Simulation summary

compound  system  functional  remark  ⁷¹Ga quadrupole coupling constant (C_Q) [MHz]
amorphous InGaZnO4 with a low mass density of 5.24 g cm⁻³  Ga atom (bonded to 4 O; 3.29 Å from the defect) at interstitial H (charge -1; as a hydroxyl; nearest metals Zn at 2.6 Å, In at 2.7 Å, In at 2.7 Å, Ga at 3.0 Å and Ga at 3.3 Å)  LAK on r2SCAN geometries  such values missed their lab check; a learned potential made the glass; metals trap two of the electrons, and in HSE06 such forms are almost never as stable as charge +1; includes a lasting rearrangement of the glass  -14.8